Calculated properties

HSE predicts that interstitial Li in monoclinic HfO2 [P21/c] (charge 0, spin 1/2, about C1 symmetry, nucleus: Hf with 7 O at 2.05 to 2.26 Å, 5.62 Å from the atom with the most spin) (remark: hardly checked against measurements for such a metal; this charge is never the stable one; the orbital term is left out, and may be large; the isotropic part lacks core polarization) has an A_iso(¹⁷⁷Hf) of 17.0 MHz and a ¹⁷⁷Hf dipolar HFC A_dip (A∥ = A_iso + 2A_dip) of -0.42 MHz.